Computed values

rev-vdW-DF2 gives Al(CH3)3(ads) on Cl-precovered Ru(0001) with an Cl areal density of 5.9 × 10^14 cm⁻² (supercell area of 1.02 nm²) a shortest bond from adsorbate Al to surface Ru of 2.55 Å, a shortest bond from adsorbate C to surface Ru of 2.29 Å and a longest Al-C bond length within the adsorbate of 2.13 Å. optB88-vdW//rev-vdW-DF2 gives the surface reaction MoOCl4_ads → MoCl4_ads + O_ads on Mo(110) with 5.3 × 10¹⁴ cm⁻² of preadsorbed CO (supercell area of 1.12 nm²) (remark: the same calculation in rev-vdW-DF2 missed its lab check on clean surfaces' barriers; the saddle has no imaginary mode on a rigid slab; the layer rearranges into a higher form than its reference, and a lower one may exist; further bonds break past the saddle; the top lies below the separated reactants or products) an energy of the transition state less that on the clean surface, both relative to the gas of 0.64 eV. r2SCAN ΔSCF gives a Mo atom (bonded to 10 Mo at 2.58 to 3.23 Å and 1 Ti at 3.02 Å; bonded to the added Ti; in the electrode's outer plane) at Ti on Al's site (2.3 Å into the amorphous Al2O3 from the electrode's outer plane) in a stack of amorphous Al2O3 between Mo(110) electrodes with 6.2 more O per nm² (remark: atoms' shifts narrowly missed their lab check; one small model of the interface; the stack has a lower, rebuilt form; includes a wider rearrangement of the stack; atoms move off their sites) a core-level Mo 3d binding-energy shift (relative to the same atom without the defect) of -0.21 eV. HSE06 predicts that O-deficient site (V_O) with added N close to the a-HfO2/a-SiO2 interface (0.3 Å from interface 1 on the amorphous HfO2 side) (remark: one site in one model; this method missed its lab check) has a transition level above valence band of amorphous HfO2 (+1/-1) of 1.63 eV. HISS predicts that Pt on Si's site next to interstitial C in diamond cubic Si (Fd-3m) (net spin 1 μB at charge +1 and 0 μB at charge 0, in a metastable form at charge +1) (remark: the same atoms are lower as another defect; the spin is unsure; such values missed their lab check) has a vertical emission energy if radiative (electron capture at charge +1) of 1.06 eV, a vertical photoionization energy (electron release from charge 0) of 1.33 eV, a vertical emission energy if radiative (hole capture at charge 0) of 0.09 eV and a vertical photoionization energy (hole release from charge +1) of 0.36 eV. PBEsol predicts that randomly placed Pd atoms on Co sites in CoSi2 (Fm-3m) (12.1 per 100 lattice sites, or 36% of the Co sites) has a density of 5.40 g/cm³ and a volume change from the perfect crystal with as many sites (uncertain by 0.5 points or more) of 8.5 %. r2SCAN predicts that an Co atom dissolved interstitially in amorphous LaAlO3 (charge state q = +2, arithmetic mean over cells) (remark: a learned potential made the glass) has a Bader charge of Co (at the transition state of migration) of 1.19 e, a net spin moment (at the transition state of migration) of 3 μB, a distance from Co to its nearest atom (at the transition state of migration) of 1.81 Å and a strain energy of the glass (at the transition state of migration) of 4.56 eV. HSE06 gives a nitrogen–hydrogen defect pair (N_O–H_i) in o-hafnium dioxide (Pca21) (charge +1, spin 1/2, on the O site with 3 Hf at a mean 2.10 Å, about C1 symmetry, nucleus: O with 3 Hf at 2.08 to 2.18 Å, 1 H at 2.31 Å and 1 N at 2.37 Å, 2.37 Å from the atom with the most spin) (remark: this charge is never the stable one; the electron may be partly the host's own) an isotropic ¹⁷O hyperfine coupling a of -46.7 MHz, an axial ¹⁷O hyperfine coupling b (A∥ = a + 2b) of -36.0 MHz, a quadrupole coupling eQVzz/h of ¹⁷O of -2.13 MHz, a field-gradient asymmetry η of 0.36, a net spin on the atom (in its Voronoi cell) of 0.216 electrons and a net s spin on the atom (in its PAW sphere) of 0.007 electrons. LAK on r2SCAN geometries predicts that an O atom (neighbours Ga at 1.79 Å (which has 4 O), In at 2.00 Å (4 O); 2.5 Å from the defect) at an O vacancy (charge +2; the missing O was bonded to 4 Ga; nearest metals Ga at 2.2 Å, Ga at 2.3 Å, Ga at 3.1 Å, Ga at 3.1 Å and Ga at 3.1 Å) in In-Ga-O in the amorphous phase (In:Ga at. ratio 1:5) (remark: such values missed their lab check; a learned potential made the glass; includes a lasting rearrangement of the glass) has a quadrupole coupling C_Q of ¹⁷O of -5.84 MHz and a field-gradient asymmetry η of 0.68. r2SCAN+rVV10 predicts that the reaction Si-O + H2S → Si-SH + H-O of one molecule with one Si-O bond in BPSG with an atomic ratio B:P:Si = 3:2:14 (modeled as Si28B6P4O75) (r(Si–O) = 1.66 Å, θ(Si–O–P) = 123°, one bond selected for low ETS, attacked Si CN = 4 (O), leaving O CN = 1 (P) + 1 (Si)) (remark: not checked against measurements; the glass is a bond-switching model; other bonds change too; includes a lasting rearrangement of the glass) has an energy of the molecule beside the bond before it reacts (relative to the free gas and the empty glass) of -0.22 eV. r2SCAN predicts that an In atom (bonded to 5 O; 2.57 Å from the defect) at interstitial H (charge +1; as a hydroxyl; nearest metals In at 2.5 Å, In at 2.5 Å, In at 2.6 Å, In at 2.7 Å and In at 3.5 Å) in amorphous In-Zn oxide (In:Zn = 1:2) (remark: such values missed their lab check, which had only other elements; a learned potential made the glass; includes a lasting rearrangement of the glass; the sign means little, as η is near 1) has a quadrupole coupling C_Q of ¹¹⁵In of -197 MHz and a field-gradient asymmetry η of 0.98. BEEF-vdW on rescaled rev-vdW-DF2 geometries predicts that outward migration of hydrogen at the Al/Ir-terminated (110) surface of IrAl (adsorbate density 9.8 H nm⁻² (5/cell), subsurface-to-surface path of the weakest-bound atom between its lowest-energy sites, initial depth up to 2.15 Å, remaining adsorbates on the surface) (remark: not checked against measurements; the saddle leads to a state with another adatom moved; not the effective barrier, as the route passes a lower minimum that would trap the atom) has an energy of the saddle point relative to the starting site (without zero-point energy) of 0.12 eV. ωB97M-V/C-PCM//B3LYP-D4 predicts that NH3-mediated hydrolytic cleavage of the Si–Si bond of the silicon model cluster SiH2(OH)-SiH3 in water (microsolvated by 3 extra waters, 1 mol/L etchant, associative route) (remark: this method missed its lab check) has a Gibbs energy of the reactant complex relative to the separated reactants (25 °C) of 22.1 kJ/mol, a Gibbs energy of the first transition state relative to the separated reactants (Si-O forms and H transfer, 25 °C) of 49.5 kJ/mol, a Gibbs energy of the first intermediate relative to the separated reactants (adduct, 25 °C) of 45.0 kJ/mol, a Gibbs energy of the second transition state relative to the separated reactants (Si-Si breaks, 25 °C) of 52.6 kJ/mol, a Gibbs energy of the second intermediate relative to the separated reactants (with the bond broken and a new group on the center, 25 °C) of 29.1 kJ/mol and a Gibbs energy of the third transition state relative to the separated reactants (H transfer, 25 °C) of 35.1 kJ/mol. PBEsol predicts that the band of the O-C stretch of CH3 bonded to O (one mode per cell) at the reacting site before the step OMe* + H* → MeOH (earlier: MeOH dissociates at a bond to H) on clean Rh(111) (1.0 nm² surface cell) has a mean length of the stretching bonds of 1.425 Å. r2SCAN gives Zn_Si near the a-SiO2/a-InGaZnO4 interface (1.0 Å into the amorphous SiO2 from interface 1, at a site bonded to 4 O, Fermi level at the VBM of amorphous InGaZnO4, against hcp Zn and Si) (remark: one site in one model; not converged with the cell's size; not checked against measurements) a formation energy (charge 0) of 8.61 eV and a formation energy (charge -2) of 9.37 eV. transition-state theory on r2SCAN+rVV10 predicts that a single In adatom on bare WC(0001), ending in W (remark: this method missed its lab check on barriers; only a scale, as the barrier is under 3 kT) has a rate per path of hopping in the easiest direction (25 °C) of 1.1e+11 s⁻¹, a rate per path of hopping in the easiest direction (100 °C) of 2e+11 s⁻¹, a rate per path of hopping in the easiest direction (250 °C) of 3.9e+11 s⁻¹ and a rate per path of hopping in the easiest direction (400 °C) of 5.6e+11 s⁻¹. optB88-vdW//rev-vdW-DF2 gives the reaction Ru(CO)2* → Ru(CO)* + CO* on Ru/Si-terminated CsCl-type RuSi(110) precovered with 8.2 SiCl per nm² (supercell area of 0.97 nm²) (remark: this method puts whole depositions too far uphill; the surface itself rearranges; the layer rearranges into a higher form than its reference, and a lower one may exist; the layer rearranges into a lower form than its reference; the layer has a lower arrangement that the search missed; the search may have missed a lower arrangement of the layer; the layer is metastable) a reaction energy (each species adsorbed separately) of -2.11 eV. r2SCAN+rVV10 gives the reaction O-GeCl3* + Sb(SiMe3)3 → O-GeCl2(Sb(SiMe3)2)* + SiMe3Cl (ligand swap with a co-reactant; following O-H* + GeCl4 → O-GeCl3* + HCl; the grafted Ge is bonded to one O of the surface) on SiO2(101) surface (α-cristobalite) bearing 4.9 OH/nm² as single silanols (1.63 nm² supercell) a zero-point correction to the activation barrier (from the adsorbed state) of -0.01 eV, a zero-point correction to the transition-state energy (relative to the separated reactants) of -0.01 eV and a zero-point correction to the reaction energy (from the separated reactants to the separated products) of 0.00 eV. DD-r2SCAN gives a titanium–vacancy defect pair (Ti_Si–V_N) in beta-trisilicon tetranitride (global-minimum configuration found for each charge state) (remark: not checked against measurements) a transition level above valence band (0/-1) of 3.47 eV, a pressure coefficient of the transition level's height above the valence band (0/-1) of 11 meV/GPa and a pressure coefficient of the transition level's depth below the conduction band (0/-1) of 3 meV/GPa. ωB97X-D3(BJ) gives the gas-phase oxygen transfer Ir(Me-amd)(CO) + N2O → IrO(Me-amd)(CO) + N2 (Me-amd: N,N'-dimethylacetamidinate) a reaction entropy at 298 K and 1 bar of 2.9 J/(mol K) and a zero-point contribution to the reaction enthalpy of -9.5 kJ/mol. HSE06 on r2SCAN geometries predicts that an In atom (bonded to 6 O; 3.96 Å from the defect) at an O vacancy (charge 0; the missing O was bonded to 2 Ga; nearest metals Ga at 1.7 Å, Ga at 1.7 Å, Zn at 2.7 Å, Ga at 2.9 Å and Zn at 3.1 Å) in amorphous InGaZnO_x (In/Ga/Zn molar ratio 1/4/1) (remark: such values missed their lab check, which had only other elements; a learned potential made the glass) has a quadrupole coupling C_Q of ¹¹⁵In of 266 MHz. r2SCAN with HSE06 band edges gives a gadolinium atom occupying an indium lattice site (Gd_In) in cubic ordered In0.25Al0.75As (P-43m) (atomically ordered alloy, each species in equilibrium with its pure elemental phase) (remark: the guest's 4f shell is frozen; not checked against measurements) a formation energy with Fermi level in mid gap of -0.71 eV and a most stable charge with Fermi level in mid gap of 0.00 e. LC-ωPBE-D3(BJ)/SMD//B3LYP-D4 predicts that the aqueous cleavage of the P-O bond of PH(O)(OCH2CH3)-OCH2CH3 by acid hydrolysis with H3O⁺ (3 further explicit waters, etchant at 1 mol/L, associative path) (remark: this method missed its lab check; probably too high, as the hydronium must stay beside the bond) has a log10 of the Eyring rate per bond in s⁻¹ (25 °C, 1 mol/L of etchant) of -8.4. PBE0-D3(BJ) on r2SCAN+rVV10 geometries predicts that the reaction Si-O + H2O → Si-OH + H-O of one molecule with one Si-O bond in TiSi2O6 (amorphous) (attack at the Si of one SiO4 unit, 1.61 Å bond taken as typical, leaving O shared by 2 Si with a bridging angle of 134°) (remark: not checked against measurements; a learned potential made the glass; other bonds change too; the search is unsure in glasses with a metal; counted from a lower form of the glass) has an energy of the molecule beside the bond before it reacts (relative to the free gas and the empty glass) of -0.78 eV. harmonic transition-state theory on rev-vdW-DF2 predicts that the reaction SiH3Cl* → SiH2Cl* + H* on Si-terminated IrSi(011) (axes b < a < c) precovered with 8.9 Cl per nm² (supercell area of 1.57 nm²) (remark: this method missed its lab check on clean surfaces' barriers; the saddle has no imaginary mode on a rigid slab; DFT didn't follow the whole path) has a log10 of the forward rate constant in s⁻¹ (200 °C) of 5.9, a log10 of the forward rate constant in s⁻¹ (300 °C) of 6.8 and a log10 of the forward rate constant in s⁻¹ (400 °C) of 7.4. r2SCAN gives cubic ruthenium monoaluminide (Pm-3m) (under uniaxial tension along [210], all other stress components relaxed) a distance between the Ru-Ru neighbours that the load stretches most (at 0% tensile strain) of 2.981 Å, a distance between the Ru-Ru neighbours that the load stretches most (at 1% tensile strain) of 3.006 Å, a distance between the Ru-Ru neighbours that the load stretches most (at 2.5% tensile strain) of 3.045 Å, a distance between the Ru-Ru neighbours that the load stretches most (at 5% tensile strain) of 3.111 Å, a distance between the Ru-Ru neighbours that the load stretches most (at 7.5% tensile strain) of 3.177 Å and a distance between the Ru-Ru neighbours that the load stretches most (at 10% tensile strain) of 3.244 Å. r2SCAN+rVV10 predicts that Fe_3 adsorbed on pristine rutile TiO2(110) (minimum-energy piled-up or vertical arrangement) (remark: depends on the slab's thickness) has a shortest Fe-Fe distance within the cluster of 2.28 Å, a shortest distance to a surface O atom of 1.99 Å, a net Bader charge on the cluster of 1.31 e, a net Hirshfeld spin moment on the cluster of 9.4 μB and an adhesion energy against the free cluster frozen in this shape (positive if bound) of 4.77 eV. HISS predicts that interstitial H near the interface of SiO2 on the polar faces of 4H-SiC (model 3) (0.1 Å into the amorphous SiO2 from interface 2, the C face, (000-1), of 4H-SiC against SiO2, bonded to 1 C at charge +1, bonded to 1 Si at charge -1, Fermi level at the VBM of 4H-SiC, against H2 molecules) (remark: one site in one model; not checked against measurements) has a formation energy (charge +1) of -1.15 eV and a formation energy (charge 0) of 2.17 eV. LAK on r2SCAN geometries predicts that an O atom (bonded to 1 In and 3 Zn; 2.75 Å from the defect) (the higher in coupling of 2 such) at an O vacancy holding two H (charge 0; as two H on metals; the missing O was bonded to 4 Zn; nearest metals Zn at 1.9 Å, Zn at 1.9 Å, Zn at 2.3 Å, Zn at 2.4 Å and Zn at 3.1 Å) in In-Zn-O in the amorphous phase (In:Zn at. ratio 1:5) (remark: such values missed their lab check; a learned potential made the glass) has a quadrupole coupling C_Q of ¹⁷O of 2.26 MHz. r2SCAN gives an O atom (bonded to 3 Ga; 2.15 Å from the defect) at interstitial H (charge +1; as a hydroxyl; nearest metals Ga at 2.4 Å, Zn at 2.5 Å, Zn at 2.6 Å, Ga at 2.8 Å and Ga at 3.1 Å) in amorphous Ga-Zn oxide (Ga:Zn = 2:1) (remark: such values missed their lab check; a learned potential made the glass) a quadrupole coupling C_Q of ¹⁷O of 5.10 MHz and a field-gradient asymmetry η of 0.33. PBEsol ΔSCF on r2SCAN+rVV10 geometries gives an S atom (bonded to 6 F) of intact adsorbed SF6 on bare monoclinic ZrO2(-111) (coverage 0.75 per nm²) (remark: not checked against measurements; less sure, as electrons probably drifted into a level that the hole pulls down; functionals disagree widely) a core-level S 2p3/2 binding-energy shift (relative to S bonded to 6 F in gaseous SF6) of -1.63 eV. PBEsol on rescaled r2SCAN geometries predicts that P migration by the interstitial mechanism in Ru2Al3 (I4/mmm) (remark: not checked against measurements) has a migration barrier for diffusion in three dimensions (without zero-point energy) of 2.41 eV and a migration barrier for diffusion in three dimensions (with zero-point energy from r2SCAN) of 2.39 eV.